Simulation summary

| compound | system | method | remark | effective CN in cation plane 1, counted from the surface toward which the polarization points | effective CN in cation plane 2, counted from the surface toward which the polarization points | effective CN in cation plane 3, counted from the surface toward which the polarization points | effective CN in cation plane 4, counted from the surface toward which the polarization points | effective CN in cation plane 5, counted from the surface toward which the polarization points | effective CN in cation plane 6, counted from the surface toward which the polarization points |
|---|---|---|---|---|---|---|---|---|---|
| vacuum-separated Hf₀.₅Zr₀.₅O₂ (101) slab containing 8 cation planes and constructed from the non-centrosymmetric orthorhombic structure (space group Pca2_1) | polar axis c, Hf and Zr in alternate planes, with 1 × (O²⁻ added on the positive face and O²⁻ taken off on the negative face) per 37 Å² cell | r²SCAN+rVV10 | not checked against measurements; it may have no barrier to the lower form; only metastable | 5.2 | 6.5 | 6.9 | 6.8 | 6.5 | 6.4 |
| vacuum-separated HfO₂ (001) slab containing 6 cation planes and constructed from the non-centrosymmetric orthorhombic structure (space group Pca2_1) | polar axis [001], 2 HCl added to each side of the 26 Å² surface cell, positive and negative refer to the as-cut polarization | r²SCAN+rVV10 | not checked against measurements; the film left that phase as it relaxed, and what it became depends on the search | 6.7 | 6.8 | 6.8 | 6.8 | 6.8 | 6.7 |